First-principles data

Q: What does harmonic transition-state theory on rev-vdW-DF2 give for IrF6* + B* -> IrF5* + BF* on Ir (100) (remark: this method missed its lab check on barriers)?
A: The log10 k_fwd (s⁻¹ per site, unit coverages) at 200 °C is 5.1, the log10 k_fwd (s⁻¹ per site, unit coverages) at 300 °C is 6.3, the log10 k_fwd (s⁻¹ per site, unit coverages) at 400 °C is 7.2 and the log10 kb (s⁻¹ per site, unit coverages) at 300 °C is -17.1.

Q: What does r²SCAN+rVV10 give for the band of the rock of GeH3 bonded to Ge (2 modes per cell) at the reacting site after the step Ge2H6(g) → GeH3* + GeH3* (at two bonded surface atoms (bare Si and bare Ge)) on otherwise H-saturated Si(110) surface (cell area 1.3 nm²) (remark: the product may have lower forms)?
A: The intensity-weighted harmonic frequency ΣI_iω_i/ΣI_i is 465 1/cm and the ν̃_harm with H replaced by ²H is 339 1/cm.

Q: What does r²SCAN+rVV10 give for Ca-Sn co-doped h-BN-like GaN (25% Ca, 25% Sn of cation sites), constrained to be planar (fully relaxed Ga24Ca12Sn12N48 supercell, one special quasi-random structure)?
A: The average Bader charge of Ga is 1.63 e, the average Bader charge of Ca is 1.45 e, the average Bader charge of Sn is 2.04 e and the average Bader charge of N is -1.69 e.

Task: estimate the r²SCAN on HSE06 geometries result for a defect pair of a Sr dopant on a Hf site and a Sr dopant on a Hf site (Sr_Hf–Sr_Hf) in ferroelectric orthorhombic HfO2 (charge -1, spin 1/2, about C1 symmetry, nucleus: O with 1 O at 2.06 Å, 2 Hf at 2.09 to 2.10 Å and 1 Sr at 2.33 Å, with the most spin) (remark: the electron may be partly the host's own; in a test radical the isotropic part was over 25% off the all-electron value).
Answer: a_iso(¹⁷O) -88.0 MHz and electron–nuclear dipolar coupling constant T for ¹⁷O (A∥ = A_iso + 2T) -93.1 MHz